Simulation summary

formula; functional; remark; inverse interface capacitance with relaxed ions [m²/F]; added equivalent oxide thickness with relaxed ions [Å]
hexagonal BeO (11-20) on a cubic VN (100) substrate; r²SCAN+rVV10; "an idealized interface; this method failed its lab check"; 0.4; 0.1